With r²SCAN molecular dynamics, we obtain for a recoiling N atom in GaN [P63mc] (wurtzite structure, bonded to 4 Ga, 192-atom cell at 0 K, kicked about 3° off [000-1], 3° from pointing at a bonded neighbour, on a line that passes 0.1 Å from the Ga atom 1.9 Å ahead, one trajectory after a recoil of 74 eV) (remark: the pseudopotentials are a few % off in the closest collision) a distance of the struck atom from its site (at 293.17 fs) of 5.47 Å, a distance of the struck atom from its site (at 437.86 fs) of 5.94 Å and a distance of the struck atom from its site (at 657.65 fs) of 5.80 Å.